First-principles data

1. Ag16Ta15WO48 in R-3, (10-11) surface: r²SCAN surface energy 1.05 J/m2